compound  space group  functional  density of states within about 0.4 eV of the Fermi level [states/eV per atom]
SrCa2Au  P4/mmm  r2SCAN  0.835